Compound	Symmetry	Case	Theory	Remark	Result
NiAs-type AlAs	P63/mmc	copper on the aluminum site, 8.33% Cu doping	PBEsol+D3	-	average DOS within approximately ±0.4 eV of the Fermi level 0.336 states/eV per atom
TiTaAlC	P-6m2	neutral Ta-on-Al antisite (next to 6 Al and 6 Ta), 32-atom cell, from the pure elements	SG4	doubtful: it includes the strain energy of another functional's geometry	formation enthalpy 1.50 eV
monoclinic ZrO2	-	(110) face, 10.9 Å slab	optB88-vdW	-	valence band maximum below the vacuum level 6.17 eV
SrMgZnGa2	I-4m2	(100) face, 4.4 Å slab	vdW-DF3-opt1	doubtful	average DOS within approximately ±0.2 eV of the Fermi level 0.504 states/eV per atom
Sc3HfTi4N8	C2/m	-	r2SCAN	-	cell volume per atom 10.5 Å³ per atom
CaSiN2	I-42d	(110) face, 9.2 Å slab	HSE06	-	mean nearest-neighbour distance 1.870 Å; vertical distance between the film's topmost and bottommost nuclei 8.085 Å; shortest nearest-neighbor distance 1.637 Å
MnCr2TiSe6	R3	tin on the chromium site (site 1 of 2), substitution level 1/6	B3PW91	doubtful	largest single-site spin moment (m_max) 4.393 μ_B
Mg2Zr2Zn	I4/mmm	(001) face, 10.3 Å slab	r2SCAN	-	mean nearest-neighbour distance 2.972 Å; vertical distance between the film's topmost and bottommost nuclei 7.926 Å; shortest nearest-neighbor distance 2.889 Å
RuIrCu	P4/nmm	(101) face, 10.4 Å slab	HISS	-	average DOS within approximately ±0.2 eV of the Fermi level 0.622 states/eV per atom
YRhGe	Pnma	(110) face, 5.4 Å slab	r2SCAN	-	WF 3.51 eV
AuGeTe4	-	thin (100)-oriented layer, ~10 Å thick, indexed on the ordered crystal's axes, outermost Te replaced by S	rMS-RPBEl	doubtful	average DOS within approximately ±0.2 eV of the Fermi level 0.418 states/eV per atom
In2Ga2Se5Te	Cm	freestanding sheet, 2L	rVV10	-	calculated band gap 0.00 eV